Simulation summary

We ran r2SCAN on a chemically disordered alloy of Gd2Si0.25Ge0.75O5 in P2_1/c, No. 14 and found that its average sphere-integrated spin moment magnitude per Gd atom is 6.86 Bohr magnetons.

When the (1 0 0) surface of Bi13O20 in I23, No. 197 (terminated by 2 O, with 4 Bi beneath and, on the other side, terminated by 2 O, with Bi2O2 beneath) is calculated with r2SCAN, the mean specific surface energy is 0.59 J m-2, the offset of the empty surface band minimum below the bulk CBM is 0.25 eV and the azimuthally averaged mean surface stress (tensile > 0) is -0.1 N/m.

We ran HSE06 on a Ca atom occupying a Ga lattice site neighboring a N atom occupying an O lattice site (CaGa–NO) in beta-Ga2O3 in C2/m, No. 12 (remark: Ca_Ga–N_O(+1) has rearranged away from the named sites; the host may rearrange around Ca_Ga–N_O(+1)) and found that its metastable trap level Et − Ev (2+/1+) is 1.11 eV, its metastable trap depth Ec − Et (2+/1+) is 3.07 eV, its metastable trap level Et − Ev (1+/0) is 2.28 eV and its metastable trap depth Ec − Et (1+/0) is 1.90 eV.

We ran r2SCAN with HSE06 band edges on a F atom occupying an O lattice site (FO) in SrTiO3 in R-3c, No. 167 (in the growth that favours it most) (remark: By its imaginary polar vibration the perfect crystal would distort at 0 K, and these numbers are for the undistorted form) and found that its formation energy with the Fermi level at midgap is -1.54 eV.

We ran r2SCAN+rVV10 on a chemically disordered alloy of Cu2Cd0.7Zn0.3GeTe4 in I-42m, No. 121 and found that its volume per atom is 27.8 A^3/atom.

We ran HSE06 on a F atom occupying a S lattice site (FS) in Ba2TiS4 in Pnma, No. 62 (site 4c at 0.19 0.25 0.4) (remark: further charges may be stable) and found that its trap level Et − Ev (1+/0) is 2.49 eV and its trap depth Ec − Et (1+/0) is 0.47 eV.

When Ba4Y2Cu6O13 in Pmmm, No. 47 is calculated with r2SCAN, the E_f is -2.09 eV per atom.

When Ni on Li's site in Rb5LiO2Te in P4/mmm is calculated with r2SCAN+rVV10 with HSE06 band edges (remark: further charges may be stable; Its formation energy is below zero at every Fermi level, so either the crystal takes up this defect in bulk, or a competing phase that would limit it isn't listed), the emission FWHM at 300 K for hole capture in charge state 0 is 0.46 eV.

When a Mo monovacancy (VMo) in RuMo2Se4 in P-1, No. 2 (site 2i at 0.26 0.46 0.59) is calculated with r2SCAN with HSE06 band edges (remark: further charges may be stable), the number of singly occupied orbitals in the -1 charge state is 1 and the number of singly occupied orbitals in the -2 charge state is 0.00.

We ran r2SCAN+rVV10 with HSE06 band edges on a C monovacancy (VC) in C16H15NO3S2 in P-1, No. 2 (site 2i at 0.08 0.71 0.52, in equilibrium with the phases into which the crystal would decompose) and found that its E_f(q = 0, EF = E_VBM) is 0.72 eV.

When Al on Be's site in MgBeSn2P4 in I-4 (in the growth that favours it most) is calculated with r2SCAN with HSE06 band edges (remark: further charges may be stable), the formation energy with the Fermi level at midgap is 0.03 eV.

When a neutral S monovacancy (VS) in HgZn2S3 in Fdd2, No. 43 (site 16b at 0.02 0.42 0.62, S-rich) is calculated with r2SCAN, the unrelaxed E_form is 3.44 eV and the net magnetic moment change Δμ is 0.0 Bohr magnetons.